DFT results

r²SCAN+rVV10 run on tetragonal (P42/nmc) HfO2 with Cr on 18.8% of the cation sites and compensating vacancies on 4.69% of the O sites, stress-free, one quasi-random Hf26Cr6O61 cell (remark: not checked against measurements; the tetragonal cell is distorted, and is tetragonal only on average) finished: calculated VBM–CBM gap (counting any defect levels) = 2.01 eV